When a Ti atom (bonded to 4 Cl, and to O of the surface) of intact adsorbed TiCl4 on TiN(111) with a complete O monolayer at the would-be N positions and 1/3 ML of H bound to O (surface coverage 1.08 nm⁻²) is calculated with PBEsol ΔSCF on r²SCAN+rVV10 geometries (remark: its lab check passed, but had no case like this; an idealized termination; its calibration, in a metal, may not carry over; less sure for a transition metal in a compound), the binding energy of the Ti 2p3/2 photoemission line (zero at the Fermi level, calibrated using one measured line) is 456.01 eV.
When a surface Ti atom (bonded to 8 Si, and to 2 C of the adsorbate; level with the adsorbate-free surface's top heavy atom) beside intact adsorbed thiophene on clean (001) face of TiSi2 in the C54 structure (surface coverage 0.64 nm⁻²) is calculated with PBEsol ΔSCF on r²SCAN+rVV10 geometries (remark: its lab check passed, but had no case like this; the thin slab distorts; the surface is metastable, as it has a lower form; its calibration, in a metal, may not carry over), the binding energy of the Ti 2p3/2 photoemission line (zero at the Fermi level, calibrated using one measured line) is 453.78 eV.